Computed values

r²SCAN+rVV10 gives a B-on-N substitution (B_N) (next to 2 Hf and 4 Zr) in ordered Hf0.5Zr0.5N (P4/mmm) (1 out of 16) (remark: doubtful: it includes the strain energy of another functional's geometry) a ΔE_sub of 2.28 eV.
MS2 predicts that a N-on-S substitution (N_S) (site 2 of 3) in ordered PtS1.5Te0.5 (P3m1) (1 out of 12) (remark: doubtful: it includes the strain energy of another functional's geometry) has a ΔE_sub of 3.45 eV.
GGA-PBEsol gives a Li-on-Ag substitution (Li_Ag) in GaMg2AgS4 (Pmn21) (1 out of 4) a ΔE_sub of -2.03 eV.
GGA-PBEsol predicts that a F-on-O substitution (F_O) in Ge2N2O (Cm) (1 out of 6) has a ΔE_sub of 1.37 eV.
PET-OMat-S (machine-learned potential) predicts that a Ge-on-Si substitution (Ge_Si) (next to 4 Si and 4 Ti) in ordered Zr0.25Ti0.75Si2 (Amm2) (1 out of 24) has a ΔE_sub of 0.26 eV.
PET-OMat-S (machine-learned potential) gives an Y-on-Sr substitution (Y_Sr) in Al4Sr (I4/mmm) (1 out of 5) a ΔE_sub of 0.07 eV.
r²SCAN predicts that an Ag-on-Cd substitution (Ag_Cd) in CdPt6Li (P4/mmm) (1 out of 4) (remark: doubtful: it includes the strain energy of another functional's geometry) has a ΔE_sub of 0.94 eV.
PET-OMat-S (machine-learned potential) predicts that Ge substituting for Al in In2GaAlO6 (P-6m2) (1 in 4) has a ΔE_sub of 4.19 eV.
GGA-PBE predicts that a P-on-Si substitution (P_Si) (site 1 of 3) in GeSi5 (I-4m2) (1 out of 25) (remark: doubtful: it includes the strain energy of another functional's geometry) has a ΔE_sub of 0.36 eV.
revPBE gives a Se-on-Sb substitution (Se_Sb) in ordered Ga0.5Al0.5Sb (P-4m2) (1 out of 16) (remark: doubtful: it includes the strain energy of another functional's geometry) a ΔE_sub of -0.36 eV.
PET-OMAD-S (machine-learned potential) predicts that a Bi-on-Ge substitution (Bi_Ge) (site 3 of 6) in ordered Sn0.1Ge0.6Si0.3 (R3m) (1 out of 18) has a ΔE_sub of 1.11 eV.
rSCAN predicts that Ag substituting for Cd in CdIn2Se4 (P-42m) (1 in 4) (remark: doubtful: it includes the strain energy of another functional's geometry) has a ΔE_sub of 2.02 eV.